crystal  space group  case  functional  ionization energy (IE) calculated with a semilocal XC functional [eV]  semilocal EA [eV]  experiment
MgHgSe2(110)  I-42d, #122  -  r²SCAN+rVV10  6.07  4.86  -
zinc-blende InSb(110)  F-43m, #216  -  r²SCAN+rVV10  4.65  4.32  ionisation energy = 4.77 eV (single crystal, (110) face, 300 K, p-type, 5e14 cm-3, photoelectric emission), electron affinity = 4.59 eV (single crystal, (110) face, photoelectric threshold minus gap)
HgGa4As4S(11-4)  Cm, #8  -  r²SCAN+rVV10  5.25  4.35  -
MgSbO2Cl(010)  P21/m, #11  atoms: as cut  r²SCAN+rVV10  5.42  1.78  -